First-principles data

Within r2SCAN meta-GGA, the (100) surface of TaPd2Au6 (space group C2/m) (11.7 Å film) is found to have a surface energy of 1.05 J/m^2.

InZnAgTe3(010) surface (space group Cm) (6.7 Å thick film) was studied in LDA+U (remark: doubtful: it includes the strain energy of another functional's geometry), where its surface energy equals 0.39 J/m^2.

Within r2SCAN+D4, strontium trisulfide(100) surface (space group P-42_1m) (16.6 Å thick film) (remark: doubtful: it includes the strain energy of another functional's geometry) is found to have a surface energy of 0.51 J/m^2.

Within r2SCAN+SOC, VNb2ZrN4(100) surface (space group Imm2) (7.4 Å thick film) (remark: doubtful: it includes the strain energy of another functional's geometry) is found to have a surface energy of 2.65 J/m^2.

NbTiHfN3(11-20) surface (space group P3m1) (4.6 Å thick film) was studied in SevenNet-0 (machine-learned potential), where its surface energy equals 2.17 J/m^2.

Within HSE06 hybrid DFT, In2Pd7Ba3(100) surface (space group C2/m) (4.7 Å thick film) (remark: doubtful: it includes the strain energy of another functional's geometry) is found to have a surface energy of 0.77 J/m^2.

W3TaN4(11-20) surface (space group P-6m2) (7.2 Å thick film) was studied in r2SCAN+SOC (remark: doubtful: it includes the strain energy of another functional's geometry), where its surface energy equals 2.09 J/m^2.

Within r2SCAN meta-GGA, GaZn3Cu(010) surface (space group Cmcm) (5.7 Å thick film) is found to have a surface energy of 0.99 J/m^2.

Within r2SCAN meta-GGA, Ta3Si(110) surface (space group I-4) (14.4 Å thick film) is found to have a surface energy of 2.53 J/m^2.

Zn6Ag3Au2(100) surface (space group C2/m) (12.5 Å thick film) was studied in r2SCAN+SOC (remark: doubtful: it includes the strain energy of another functional's geometry), where its surface energy equals 0.78 J/m^2.

Within r2SCAN meta-GGA, Ga2NbZr3C2(11-20) surface (space group P3m1) (8.1 Å thick film) is found to have a surface energy of 2.12 J/m^2.

Within HSE06 hybrid DFT, NiCo4Fe5(101) surface (space group P4/m) (10.3 Å thick film) (remark: doubtful: it includes the strain energy of another functional's geometry) is found to have a surface energy of 2.61 J/m^2.

Within rev-vdW-DF2, AlCu4(101) surface (space group I4/m) (9.2 Å thick film) (remark: doubtful: it includes the strain energy of another functional's geometry) is found to have a surface energy of 1.81 J/m^2.

Mn6Ge2P(10-10) surface (space group P-62m) (21.9 Å thick film) was studied in DFT-LDA (remark: doubtful: it includes the strain energy of another functional's geometry), where its surface energy equals 2.40 J/m^2.

Within r2SCAN meta-GGA, Rh3MnSc2(100) surface (space group Cmmm) (8.7 Å thick film) is found to have a surface energy of 1.93 J/m^2.

Within r2SCAN+SOC, the (010) surface of LaZn2GaAl (space group Imm2) (10.5 Å film) is found to have a surface energy of 1.29 J/m^2.

Within DFT (PBEsol), IrV2Ti(110) surface (space group F-43m) (6.4 Å thick film) is found to have a surface energy of 2.90 J/m^2.

Ni4Pt5(110) surface (space group I4/mmm) (17.0 Å thick film) was studied in r2SCAN meta-GGA, where its surface energy equals 1.99 J/m^2.

Sn2AuSb(10-10) surface (space group R-3m) (7.3 Å thick film) was studied in MACE-MPA-0 (machine-learned potential), where its surface energy equals 0.29 J/m^2.

Within DFT (PBEsol), RhIr2(110) surface (space group I4/mmm) (9.5 Å thick film) is found to have a surface energy of 3.17 J/m^2.

Within r2SCAN+D3(BJ)-ATM, the (001) surface of Ti6CN2 (space group P42/mnm) (13.7 Å film) is found to have a surface energy of 3.16 J/m^2.

Within DFT (PBEsol), MoCo2Si3(11-20) surface (space group R3m) (3.8 Å thick film) is found to have a surface energy of 2.36 J/m^2.

Within LDA+U, the (010) surface of MnZnF4 (space group P21/c) (7.2 Å film) (remark: not the ground state; doubtful: it includes the strain energy of another functional's geometry) is found to have a surface energy of 0.88 J/m^2.

Within DFT (PBEsol), InBi3Te6(010) surface (space group Cmc2_1) (7.6 Å thick film) is found to have a surface energy of 0.25 J/m^2.